With r²SCAN, we obtain for anatase-type ZrO2 (I41/amd) a m_h* (ab plane) of 2.2 m₀ and a m*_h,∥c of 2.1 m₀. With r2SCAN+U, we obtain for Ca2NiIrO6 (P21/c) a m_h* (∥ b) of 2.8 m₀, a hole effective mass at 5 degrees from the direction perpendicular to the ab plane of 3.7 m₀ and an effective hole mass along a direction 5° from the a axis of 4.2 m₀. Calculations on La3BiO7 (Cmcm) with r²SCAN yield a m_h* (∥ b) of 1.3 m₀, an a-axis hole effective mass of 2.3 m₀ and a m*_h,∥c of 6.9 m₀. Calculations on TlNpCl5 (C2/c) with r2SCAN+rVV10 yield an a-axis hole effective mass of 4.2 m₀, a m_h* (∥ b) of 7.1 m₀ and an out-of-plane hole effective mass (⊥ ab) of 9.8 m₀. Calculations on Li2AgCuBr4 (Pmn21) with r2SCAN+rVV10 yield an a-axis hole effective mass of 2.3 m₀, a m*_h,∥c of 9.3 m₀ and a m_h* (∥ b) of 19 m₀. Calculations on LiBa4Mo2N7 (P2/c) with r²SCAN yield an effective hole mass m_h along the reciprocal axis a* of 6.6 m₀, a m_h* (∥ b) of 7.8 m₀ and a m*_h,∥c of 15 m₀. Calculations on Rb6NiSi2O8 (P-1) with r2SCAN+U yield a hole effective mass m_h* at 15° to the [1−1−1] axis of 50 m₀. Calculations on FeNbMoO6 (P42nm) with r2SCAN+U yield a m_h* (ab plane) of 5.0 m₀. Calculations on NaZnPO4 (P21/c) with r²SCAN yield a m_h* (∥ b) of 3.4 m₀, a hole effective mass m_h* at 20° to the [101] axis of 7.2 m₀ and a hole effective mass m_h* at 15° to the [10−1] axis of 11 m₀. Calculations on Ba2LaNbO6 (P21/c) with r²SCAN yield a m_h* (4° from c) of 3.0 m₀, a hole effective mass at 4° from the normal to the bc plane of 3.1 m₀ and a m_h* (∥ b) of 5.0 m₀. Calculations on Cs2AgPu3O12 (R-3m) with r²SCAN yield a m_h* (ab plane) of 18 m₀ and a m*_h,∥c of 5.0 m₀. With r2SCAN+rVV10, we obtain for KGa2PaBr8 (P2/m) a hole effective mass at 9° from the normal to the bc plane of 1.9 m₀, a m_h* (9° from c) of 2.4 m₀ and a m_h* (∥ b) of 3.5 m₀.